First-principles data

Compound  Functional  Remark  Result
trigonal silica(01-11) covered by Cu<sub>2</sub>HgSiTe<sub>4</sub>(110)  r2SCAN+rVV10  -  work of separation 0.19 J/m²; shortest distance across 3.29 Å; interface dipole 0.37 eV
silica(110) (I-42d) covered by lanthanum monotelluride (100)  r2SCAN+rVV10  this method failed a lab check: work of separation  work of separation 0.62 J/m²
lanthanum fluorosulfide (001) covered by copper niobium selenide (100)  r2SCAN+rVV10  -  work of separation 0.69 J/m²; interface dipole 0.28 eV
boron phosphide (110) covered by copper tantalum sulfide (110)  r2SCAN+rVV10  -  work of separation 0.86 J/m²; interface dipole 1.21 eV
strontium peroxide (001) covered by indium oxide (100)  r2SCAN+rVV10  -  work of separation 0.63 J/m²; interface dipole 1.87 eV
F-43m AlAs(111)A on Pnma PbBr2(001)  r2SCAN+rVV10  -  work of separation 0.55 J/m²; shortest distance across 2.39 Å; interface dipole 0.38 eV
aluminum arsenate (01-12) covered by terbium nitride (100)  r2SCAN+rVV10  -  work of separation 1.24 J/m²; interface dipole -2.18 eV
indium arsenide (111)A covered by hafnium(0001)  r2SCAN+rVV10  this method failed a lab check: work of separation  work of separation 2.73 J/m²
niobium pentoxide (100) covered by trigonal silica(10-10)  r2SCAN+rVV10  -  work of separation 2.51 J/m²
Fd-3m C(110) on P-4m2 InGaSb2(100) [zincblende (110)]  r2SCAN+rVV10  -  work of separation 2.11 J/m²; interface dipole 1.81 eV
Fd-3m Ge(111) on R-3m Th3N4(0001)  r2SCAN+rVV10  -  work of separation 1.45 J/m²; interface dipole 0.69 eV
nickel(II) sulfide (11-20) covered by nickel diantimonide (010)  r2SCAN+rVV10  -  work of separation 0.93 J/m²; shortest distance across 2.15 Å; contact potential -0.84 eV